DFT results

compound & space group & functional & theoretical absorption edge offset above E$_{g}$ [eV] & photon energy at which the direct absorption coefficient reaches 10 μm⁻¹ [eV] & direct optical absorption coefficient α at λ = 589 nm [per μm] & ideal PCE at 0.5 μm absorber thickness (direct transitions only) [%] \\
\hline
Cs$_{2}$Np$_{2}$VSe$_{6}$ & C2/m, no. 12 & r²SCAN+rVV10 shifted to the HSE06 gap & 0.05 & 1.98 & 19 & 31.0 \\
Ba3Ag2Te4 & C2/m & r²SCAN+rVV10 shifted to the HSE06 gap & 0.38 & 2.73 & 0.00 & 12.3 \\